Simulation summary

r²SCAN+rVV10 predicts that the tetragonal polymorph of Hf$_{0.5}$Zr$_{0.5}$O$_{2}$ (P42/nmc) with cerium replacing 12.5% of the host cations (coherent with the (001) plane of the polar phase at -2% biaxial strain, in its own most stable orientation, one SQS supercell (Hf$_{14}$Zr$_{14}$Ce$_{4}$O$_{64}$)) has an effective coordination number (ECN) of Ce of 7.6, a mean interatomic distance from Ce to its bonded neighbors of 2.296 angstrom, an effective coordination number (ECN) of Hf of 6.5, a mean interatomic distance from Hf to its bonded neighbors of 2.134 angstrom, an effective coordination number (ECN) of Zr of 6.7 and a mean interatomic distance from Zr to its bonded neighbors of 2.152 angstrom.

transition-state theory on HSE06-D3(BJ)//r²SCAN+rVV10 gives the reaction Si-H* + SiH3Cl → Si-Cl* + SiH4 on Si(100)-(2×1):H with one H per dimer atom (at a gas pressure of 10 Pa, in a 1.18 nm² simulation cell) (remark: not checked against measurements) a 250 °C desorption rate constant of the gaseous product, as log10(k/s⁻¹) of 12.6.

GGA-PBEsol predicts that Ce-doped anatase TiO$_{2}$ (3 Ce replacing Ti per 8 f.u.) (single quasi-random supercell, zero stress) (remark: the same calculation in r2SCAN+rVV10 missed its lab check; the anatase cell is probably only metastable; the anatase cell is partly reconstructed; functionals give different forms of the anatase cell; these methods wrongly put other TiO2 phases below rutile) has a relative energy (rutile = 0) of -21.8 meV per formula unit.

DD-RSH-CAM predicts that In$_\text{Sr}$ in Aurivillius-phase SrBi$_{2}$Ta$_{2}$O$_{9}$ in Cmc2$_{1}$, no. 36 (remark: this method missed its lab check) has a trap level E$_{t}$ − E$_{v}$ (+1/−1) of 3.65 eV and a trap depth E$_{c}$ − E$_{t}$ (+1/−1) of 0.83 eV.